Simulation summary

We ran LDA on the (11-20) surface plane of CdPbSeTe (R3m, No. 160) (4.4 Å film) and found that its calculated bandgap is 1.95 eV.
When the (11-20) surface of FeCoNi (P3m1) (6.3 Å film) is calculated with PW91, the electronic density of states near the Fermi level (within about 0.2 eV) is 1.195 states/eV per atom, the spin polarization near the Fermi level is -73.26 % and the largest atomic spin magnetic moment is 3.074 μ_B.